* Ag6Co5Cu [P3m1], -2.4% (10-10) biaxial strain: r2SCAN meta-GGA density of states within about 0.4 eV of the Fermi level 0.621 states/eV per atom, spin polarisation near the Fermi level -57.90 %, largest spin moment on one atom 2.039 μB
* CoFe3MnNi3 [Pmm2], pressurized to 9 GPa: WC density of states within about 0.4 eV of the Fermi level 1.183 states/eV per atom, spin polarisation near the Fermi level -26.69 %, largest spin moment on one atom 2.727 μB
* HfV2TiSi8 [Cm], +1% biaxial strain in the (001) plane: DFT-LDA density of states within about 0.4 eV of the Fermi level 0.491 states/eV per atom
* SiTiV [R3m]: GGA-PBEsol density of states within about 0.4 eV of the Fermi level 0.954 states/eV per atom
* ClMgPV [P4/mmm], -0.75% (001) biaxial strain: GGA-PBEsol (remark: doubtful) density of states within about 0.4 eV of the Fermi level 0.688 states/eV per atom
* Mo2NbS8Ti [P3m1], +2% (0001) biaxial strain: vdW-DF-C09 density of states within about 0.4 eV of the Fermi level 0.303 states/eV per atom
* CoNi3Si8 [Cmmm]: GGA-PBEsol density of states within about 0.4 eV of the Fermi level 0.196 states/eV per atom
* Ruddlesden-Popper Mo2O7Sr3 [I4/mmm]: TPSS density of states within about 0.4 eV of the Fermi level 0.369 states/eV per atom
* HfMoSi [Pnma]: GGA-PBE density of states within about 0.4 eV of the Fermi level 0.432 states/eV per atom
* MoCo3Si8 [Cmmm]: r2SCAN+rVV10 density of states within about 0.4 eV of the Fermi level 0.422 states/eV per atom
* SnPb5Ge6 [P-4m2]: revPBE (remark: doubtful) density of states within about 0.4 eV of the Fermi level 0.202 states/eV per atom
* NbW3S8 [P-6m2], +1.2% biaxial strain in the (0001) plane: revPBE (remark: doubtful: the average over energy may be far from the value at the Fermi level itself, and can even change the other way) density of states within about 0.4 eV of the Fermi level 0.188 states/eV per atom